Compound & Symmetry & Case & Theory & Remark & Result & expt. \\
\hline
Mg$_2$SiS$_4$ & Fd-3m, cubic & - & hybrid DFT (HSE06) & - & computed energy band gap 2.23 eV & - \\
Rb$_2$HfBrI$_5$ & I4mm, tetragonal & - & DFT (r2SCAN) & - & cell volume per atom 42.7 Å³/atom & - \\
SrCaMgP$_2$ & Cmc2$_1$, orthorhombic & - & DFT (r2SCAN) & - & directional harmonic mean hole mass ⟨1/m$_h$*⟩⁻¹ 0.512 m0 & - \\
rock-salt InP & Fm-3m, cubic & (110) biaxial strain, ε = +1% & GFN1-xTB (tight binding) & - & E$_{strain}$ 2.392 meV atom⁻¹; mean in-plane normal stress in the tension-positive convention 1.767 GPa & - \\
Pb$_3$Sn$_2$S$_3$Se$_2$ & R3m, rhombohedral & P = 0.5 GPa & SevenNet-0 (machine-learned potential) & - & cell volume per atom 27.1 Å³/atom & - \\
MgCdZn$_2$O$_4$ & Cmmm, orthorhombic & - & DFT (r2SCAN) & - & cell volume per atom 10.5 Å³/atom & - \\
Ga$_2$AlN$_2$P & Imm2, orthorhombic & - & DFT (LDA) & doubtful: the gap is so narrow that the bands may be crossed or inverted & computed minimum direct band gap 0.244 eV & - \\
MgCd$_2$Se$_2$Te & Imm2, orthorhombic & - & r2SCAN+rVV10 & - & cell volume per atom 29.7 Å³/atom & - \\
HfSiO$_4$ & P6$_3$mc, hexagonal & - & GAM & - & computed energy band gap 4.42 eV & HfSiO4 (amorphous): band gap = 6.0 eV \\
AlGaSTe$_2$ & Cc, monoclinic & - & DFT-PBEsol & - & directional harmonic mean hole mass ⟨1/m$_h$*⟩⁻¹ 0.431 m0; Voigt–Reuss–Hill shear modulus 17.25 GPa; aggregate Young's modulus Y (VRH) 42.23 GPa; frequency of the highest optical mode at Γ in the computed cell 456.4 cm-1; Ga$_2$STe$_2$–Al$_2$STe$_2$ mixing energy (Imm2 endmembers as reference) 2.524 meV atom⁻¹; Poisson's ratio (Voigt–Reuss–Hill average) 0.224 & - \\
Cd$_2$Mg$_3$ZnTe$_6$ & P1, triclinic & - & hybrid DFT (HSE06) & - & ΔE$_f$ -0.82 eV per atom & - \\
Au$_2$AgCuIn$_2$ & C2, monoclinic & - & hybrid DFT (HSE06) & doubtful: it includes the strain energy of another functional's geometry & ΔE$_f$ -0.10 eV per atom & - \\
Rb4HFBr2 & P2/m & - & hybrid DFT (HSE06) & - & θ$_D$ from elastic constants 153.4 K & - \\
AlTe & F-43m, cubic & - & DFT (LDA) & - & cell volume per atom 32.3 Å³/atom & - \\
GeS$_2$ & Fdd2, orthorhombic & strained +1.5% in shear between [001] and [010] & hybrid DFT (HSE06) & - & computed energy band gap 3.66 eV & unstrained GeS2 (amorphous): optical gap = 3.15 eV \\
Zn2PAt & I-42d & - & DFT (r2SCAN) & - & directional harmonic mean hole mass ⟨1/m$_h$*⟩⁻¹ 0.269 m0 & - \\
CoPtGe & F-43m, cubic & at the lattice parameters of RhPtGe & PET-OMat-S (machine-learned potential) & - & lowest zone-centre optic mode frequency (negative when imaginary) 154.5 cm-1 & - \\
Ag$_2$HgSiSe$_2$Te$_2$ & Fmm2, orthorhombic & - & DFT (LDA) & - & average DOS within approximately ±0.2 eV of the Fermi level 0.061 states/eV per atom & - \\
La$_2$O$_2$Se & P-3m1, trigonal & - & DFT-PBEsol & - & lowest zone-centre optic mode frequency (negative when imaginary) 104.6 cm-1; κ$_l$,avg (300 K) 10.77 W/m-K; lattice thermal conductivity perpendicular to the c axis at room temperature 11.46 W/m-K; c-axis phonon thermal conductivity κ$_{ph}$ at room temperature 9.409 W/m-K; mean κ$_{lat}$ of the monoisotopic crystal at room temperature 11.00 W/m-K & - \\
TiAgF$_6$ & P-1, triclinic & (001) biaxial strain, ε = +0.5% & hybrid DFT (HSE06) & - & net magnetization 0.12 μB/atom & - \\
ordered PtS$_{1.25}$Se$_{0.75}$ & Pm, monoclinic & - & r2SCAN+D3(BJ) & - & cell volume per atom 19.6 Å³/atom & - \\
GeBi$_2$Te$_4$ & R-3m, rhombohedral & P = 1.5 GPa & rVV10 & - & lowest zone-centre optic mode frequency (negative when imaginary) 32.55 cm-1 & - \\
Pb$_3$GeO$_6$ & R-3, rhombohedral & - & DFT (r2SCAN) & - & lowest zone-centre optic mode frequency (negative when imaginary) 74.97 cm-1; ε$_∞$ (isotropic average) 7.451; direction-averaged n(0) 2.730 & - \\
La$_2$CuGe & Fm-3m, cubic & - & DFT (LDA) & - & cell volume per atom 23.6 Å³/atom & - \\